Calculated properties

Task: estimate the one-shot HSE06 on r2SCAN+rVV10 orbitals and geometries result for a free-standing (101) film of 6 cation layers cut from tetragonal (P42/nmc) ZrO2 (indexed on a 3.6 × 3.6 × 5.2 Å cell, bare, doped with 1 Y for Zr and 1 interstitial H per 45 Å² cell, dopants in the second cation layer) (remark: the same calculation in r2SCAN+rVV10 missed its lab check; the doped film is only metastable with the dopants in the middle).
Answer: energy change on moving Y from the middle of the film to this layer (negative if favorable) -0.381 eV per Y

Q: What does r2SCAN on r2SCAN+rVV10 geometries give for an unsupported ultrathin film of rutile-phase TiO₂ (P42/mnm) consisting of 6 cation planes parallel to (110) (dopants in the surface cation layer: 1 Y for Ti and 1 interstitial H in a bare 2×1 cell of 38 Å²) (remark: the same calculation in r2SCAN+rVV10 missed its lab check)?
A: The energy change on moving Y from the middle of the film to this layer (negative if favorable) is -0.598 eV per Y.